According to RPBE, rhombohedral CrBr3 (remark: it relaxed far from the starting structure) has a lattice constant a of 6.581 Å and a lattice constant c of 23.311 Å. Experiment gives it a = 6.26, c = 18.2 Å (hexagonal cell).